DFT results

DFT-HSE06 predicts that SnSc2N [Immm] (remark: without LO-TO splitting) has a highest Γ-point phonon frequency of 504 cm^-1.
PET-OMAD-S (machine-learned potential) gives InSrBa2 [P4mm] (remark: without LO-TO splitting) a highest Γ-point phonon frequency of 96 cm^-1.
DFT-PBEsol predicts that Sc4SbTe4 [C2/m] (-2% uniaxial strain along [001]) (remark: without LO-TO splitting) has a highest Γ-point phonon frequency of 236 cm^-1.
DFT-HSE06 predicts that In4NP2Bi [Pmm2] (remark: doubtful: differences from other cells or methods may come from unequal k-meshes, smearings or other settings; without LO-TO splitting) has a highest Γ-point phonon frequency of 400 cm^-1.